Q: What does PET-OMat-S (machine-learned potential) give for AlGa2In2N6Sc (Cm, #8)?
A: The shear sound speed (polycrystalline) is 3.531 km s⁻¹ and the ΘD (elastic) is 494.4 K.

Q: What does DFT-LDA give for the point defect V_Mo× (site 4 of 5) in ordered W0.375Mo0.625N (Pm, #6) (32-atom cell)?
A: The electronic density of states near the Fermi level (within about 0.4 eV) is 0.362 states/eV per atom.

Task: estimate the DFT (PBEsol) result for Ni3Sn4 (C2/m, #12).
Answer: electronic density of states near the Fermi level (within about 0.2 eV) 0.398 states/eV per atom

Q: What does DFT (PBEsol) give for the point defect In_Pb in tetragonal O3PbTi (25% In)?
A: The calculated widest gap in the density of states around EF is 0.709 eV and the calculated gap between the highest occupied and lowest unoccupied levels is 0.000 eV.

Task: estimate the DFT (PBEsol) result for a (100) slab of ordered Hf0.5Ti0.5O2 (C2/m, #12) (15.1 Å film).
Answer: average nearest-neighbor distance ⟨dNN⟩ 1.942 Å, z_max − z_min of the slab's atomic positions 13.50 Å and minimum distance between any two atoms 1.881 Å

Q: What does DFT (r2SCAN) give for the point defect V_Ni× (site 1 of 2) in CoNi4Si10 (Immm, #71) (30-atom cell)?
A: The electronic density of states near the Fermi level (within about 0.4 eV) is 0.245 states/eV per atom.

Task: estimate the HSEsol result for the point defect Tl_Cd in ordered Cd0.5Zn0.5Te (P3m1, #156) (1 in 9) (remark: doubtful).
Answer: cell spin magnetic moment 1 μB

Task: estimate the r2SCAN+D3(BJ) result for W2TiVS5Te3 (Cm).
Answer: heat of formation -0.77 eV/atom

Task: estimate the DFT (PBEsol) result for a (111) slab of Na2O (Fm-3m, #225) (16.0 Å film).
Answer: surface formation energy 0.37 J m-2

Task: estimate the HSE06@PBE result for a (11-20) slab of LaO3Y (P3m1, #156) (5.7 Å film).
Answer: calculated energy band gap 3.84 eV

Task: estimate the PET-MAD-S 1.6 (machine-learned potential) result for AlBSb2 (R3m).
Answer: heat of formation 0.23 eV/atom

Task: estimate the HSE06@PBE result for the point defect V_Se× in a sheet of GaSe (under -0.8% of biaxial strain in its plane, 36-atom cell).
Answer: calculated widest gap in the density of states around EF 1.419 eV and calculated gap between the highest occupied and lowest unoccupied levels 1.419 eV

Q: What does DFT (PBEsol) give for Si substituting for Al (site 4 of 5) in WMoAl10 (P312) (1 in 30) (remark: doubtful: it includes the strain energy of another functional's geometry)?
A: The substitutional energy is 0.38 eV.

Task: estimate the DFT (PBEsol) result for the point defect Ca_i× in CaLiSb (P4/nmm, #129) (under +1% of biaxial strain in the (001) plane (on the ordered crystal's own axes), 24-atom cell).
Answer: largest host-atom relaxation distance 3.230 Å

Task: estimate the LAK result for the point defect V_Sb× (site 2 of 2) in AsIn3Sb2 (P3m1, #156) (24-atom cell) (remark: doubtful).
Answer: electronic density of states near the Fermi level (within about 0.4 eV) 0.143 states/eV per atom

Q: What does DFT (PBEsol) give for a (100) slab of AsTa (I41md, #109) (8.6 Å film)?
A: The average nearest-neighbor distance ⟨dNN⟩ is 2.559 Å, the z_max − z_min of the slab's atomic positions is 7.056 Å and the minimum distance between any two atoms is 2.430 Å.

Q: What does HSE06@PBE give for a (0001) slab of corundum-type Ga2O3 (9.0 Å film)?
A: The calculated energy band gap is 4.62 eV.
When bulk Ga2O3 (α, corundum, R-3c) is measured, the band gap is 5.1 eV.

Q: What does DFT (PBEsol) give for wurtzite SZn (remark: doubtful: it includes the strain energy of another functional's geometry)?
A: The heat of formation is -0.82 eV/atom.
In the lab, SZn (β, F-43m) shows a formation enthalpy of -203 kJ/mol.

Task: estimate the PET-MAD-S 1.6+D3(BJ) (machine-learned potential) result for a two-dimensional crystal of BrPZn2 (P3m1, #156) (3 layers).
Answer: cleavage energy Ecl 0.32 J m-2

Q: What does DFT (r2SCAN) give for a (0001) slab of 4H diamond (C) (P63/mmc, #194) (16.5 Å film, hydrogen-capped)?
A: The conduction band minimum below the vacuum level is 0.44 eV.

Task: estimate the DFT-LDA result for the (11-20) surface of Ga2Al3As5 (R3m) (8.1 Å film).
Answer: ionization potential 5.26 eV

Task: estimate the PBE+D3 result for a two-dimensional crystal of BiSbSeTe2 (R3m, #160) (1 layer) (remark: doubtful).
Answer: conduction band minimum below the vacuum level 4.15 eV

Task: estimate the HSE06@PBE result for a (11-20) slab of ordered Si0.5Ge0.5 (R-3m, #166) (3.9 Å film, hydrogen-capped).
Answer: conduction band minimum below the vacuum level 2.57 eV

Q: What does DFT (PBE) give for a sheet of HfNI (R-3m) (1 layer)?
A: The ionization potential is 4.76 eV.

Task: estimate the r2SCAN+D4 result for the point defect Sr_K in ordered K0.4Na0.6Br (I4/mmm, #139) (1 in 10) (remark: doubtful: it includes the strain energy of another functional's geometry).
Answer: substitutional energy 1.01 eV

Q: What does DFT (PBE) give for a (11-20) slab of AuIn2Ni2 (P3m1, #156) (8.6 Å film)?
A: The calculated energy band gap is 0.00 eV.

Q: What does DFT (r2SCAN) give for the (110) surface of 3C-SiC (F-43m) (14.0 Å film, hydrogen-capped)?
A: The calculated smallest direct gap is 2.130 eV.
As measured, bulk SiC (3C, F-43m) has a smallest direct gap of 5.8 eV (X5v-X1c critical point transition, assigned with band calculation, reflectivity).

Q: What does DFT-LDA give for a (010) slab of ordered AlAs0.5Sb0.5 (Cm, #8) (13.2 Å film)?
A: The calculated energy band gap is 0.00 eV.

Q: What does DFT (PBEsol) give for the (11-20) surface of MgGeN2 (R-3m) (5.9 Å film)?
A: The average nearest-neighbor distance ⟨dNN⟩ is 1.946 Å, the z_max − z_min of the slab's atomic positions is 4.696 Å and the minimum distance between any two atoms is 1.883 Å.

Task: estimate the PET-OMAD-S (machine-learned potential) result for the (110) surface of chalcopyrite AgInS2 (I-42d) (8.2 Å film).
Answer: surface formation energy 0.39 J m-2

Q: What does DFT (r2SCAN) give for Sn substituting for Al in V2AlC MAX phase (P63/mmc) (1 in 8)?
A: The electronic density of states near the Fermi level (within about 0.4 eV) is 0.563 states/eV per atom.

Task: estimate the DFT (PBEsol) result for ordered Ge0.25Si0.75 (P3m1, #156).
Answer: a 3.863 Å, c 6.380 Å, volumetric mass density 3.159 g cm⁻³, average nearest-neighbor distance ⟨dNN⟩ 2.367 Å and smallest separation between two non-hydrogen atoms 2.361 Å